Simulation summary

formula	symmetry	functional	remark	result
Ca$_{3}$Ni$_{8}$Y	R3m	DFT-r2SCAN	metallic, and in good metals electrons carry most of the heat	bulk modulus divided by modulus of rigidity 2.50; longitudinal sound velocity 5.13 km s⁻¹; transverse elastic wave velocity v$_{t}$ 2.62 km s⁻¹; v$_{m}$ 2.93 km s⁻¹; Θ$_{D}$ 354 K; amorphous limit of the lattice thermal conductivity 0.95 W/(m K)
Se$_{5}$Tl$_{4}$U	I4/m	r²SCAN+rVV10 shifted to the HSE06 gap	-	zero-frequency electronic refractive index 3.21; electronic dielectric constant 10.3; refractive index n (λ = 589 nm) 3.82; birefringence Δn at long wavelengths 0.002; optical anisotropy Δn (589 nm) 0.114; direct absorption onset at α = 1 μm⁻¹ 1.60 eV